{"formula": "ordered Hf0.5Zr0.5O2", "sg": "Pc", "case": "W_Hf center, polar orthorhombic phase, Hf and Zr in alternate (001) planes, charge +1, spin 1/2, about C1 symmetry, nucleus: Zr with 7 O at 2.03 to 2.28 Å, 3.49 Å from the atom with the most spin", "xc": "PBEsol on HSE06 geometries", "remark": "hardly checked against measurements for such a metal; the isotropic part lacks core polarization", "axial hyperfine parameter b of ⁹¹Zr (defined by A∥ = a + 2b) [MHz]": -0.27}
{"formula": "C diffusion along the coincidence interface of Cu(111) with N-terminated wurtzite AlN(000-1)", "case": "surface cell ratio 13:9, misorientation 13.9°, ε1 = -2.2% and ε2 = -2.2% in AlN", "xc": "PBEsol", "remark": "the same calculation in r2SCAN missed its lab check; an idealized interface; the cell's two interfaces act on each other across the thin layer", "diffusion activation energy along [-101], including any defect formation [eV]": 0.67, "diffusion activation energy along [1-21], including any defect formation [eV]": 0.67, "change in diffusion activation energy from bulk to boundary (direction of lowest activation energy) [eV]": -0.53, "difference between grain-boundary and bulk activation energies plus segregation energy (lowest-barrier direction) [eV]": -1.10}
{"formula": "amorphous InGaZnO_x (In/Ga/Zn molar ratio 1/3/2)", "case": "O atom (bonded to 1 In and 2 Zn; 3.06 Å from the defect) at an O vacancy holding one H (charge +1; as H on metal; the missing O was bonded to 2 In, 1 Ga and 1 Zn; nearest metals In at 2.0 Å, Zn at 2.1 Å, In at 2.4 Å, Ga at 3.0 Å and Ga at 3.3 Å)", "xc": "r2SCAN", "remark": "not checked against measurements; a learned potential made the glass; without the cell's charged background, about 0.2 eV higher per unit of positive charge; with the core hole its sign may differ", "initial-state contribution to the O 1s binding energy shift from the average over O atoms in the defect-free film [eV]": -0.65, "initial-state ΔBE(O 1s) vs. the same atom without the defect [eV]": 0.33}
{"formula": "amorphous In-Zn-O with In:Zn = 1:3", "case": "O atom (bonded to 1 In and 3 Zn; 3.77 Å from the defect) at two interstitial H from a split H2 (charge 0; as one H on metal and a hydroxyl; the metals nearest to either H are Zn at 1.6 Å, Zn at 1.7 Å, Zn at 2.5 Å, Zn at 2.5 Å and In at 2.7 Å)", "xc": "r2SCAN", "remark": "such values missed their lab check; a learned potential made the glass; includes a lasting rearrangement of the glass", "¹⁷O quadrupole coupling C_Q (eQV_zz/h) [MHz]": 5.40, "electric-field-gradient (EFG) asymmetry η": 0.74}
{"formula": "fluorine-passivated Si(100)-2×1 surface with a single F on every dimer atom", "case": "Ti atom (in C6H18N3Ti; bonded to 3 N, and to F of the surface) of reacted Ti(NMe2)4 (split into C6H18FN3Ti (with F from the slab, with no bond to the surface) and C2H6N (on Si)), areal coverage of 0.85 per square nanometer", "xc": "r2SCAN+rVV10", "remark": "other products may be lower", "Ti-N bond distance [Å]": 1.88, "distance from adsorbate Ti to the bonded surface F atom [Å]": 1.89, "Δz above the uppermost heavy atom of the adsorbate-free surface [Å]": 2.2}
{"formula": "ZrF4 (amorphous)", "case": "ligand transfer F* + SiCl2(CH3)2 → Cl* + SiFCl(CH3)2, which hands Cl to a top Zr atom (originally bonded to 6 F), A = 1.39 nm² per surface cell", "xc": "transition-state theory on r2SCAN+rVV10", "remark": "this method missed its lab check on barriers; one site of one small amorphous model", "log10 of the rate per empty site in s⁻¹ for gas-phase reactant at 1 Torr crossing the barrier at 150 °C": -1.9, "log10 of the rate per empty site in s⁻¹ for gas-phase reactant at 1 Torr crossing the barrier at 250 °C": -1.5, "log10 of the rate per empty site in s⁻¹ for gas-phase reactant at 1 Torr crossing the barrier at 350 °C": -1.2, "log10 k (k in s⁻¹) at 150 °C, starting from the adsorbed state": 4.0, "log10 k (k in s⁻¹) at 250 °C, starting from the adsorbed state": 5.6, "log10 k (k in s⁻¹) at 350 °C, starting from the adsorbed state": 6.7}
{"formula": "amorphous Ga-Zn-O with Ga:Zn = 2:1", "case": "O atom (bonded to 1 Ga and 2 Zn; 2.42 Å from the defect) at interstitial H (charge -1; as H on metal; nearest metals Zn at 1.6 Å, Ga at 1.8 Å, Ga at 2.9 Å, Zn at 3.1 Å and Zn at 3.2 Å)", "xc": "LAK on r2SCAN geometries", "remark": "such values missed their lab check; a learned potential made the glass; usually not the lowest form at this charge", "¹⁷O quadrupole coupling C_Q (eQV_zz/h) [MHz]": -3.09}
{"formula": "hydroxylated monoclinic HfO2(001) surface (7.6 bridging OH/nm²)", "case": "surface O atom (bonded to Hf, and to C of the adsorbate; 0.9 Å above the adsorbate-free surface's top heavy atom) beside intact adsorbed CO2, areal coverage of 0.95 per square nanometer", "xc": "r2SCAN on r2SCAN+rVV10 geometries", "remark": "a bond of the surface opens", "net Bader charge of the oxygen atom in the ground state [e]": -1.23, "Bader charge of O with the core hole (hole charge included) [e]": -0.70}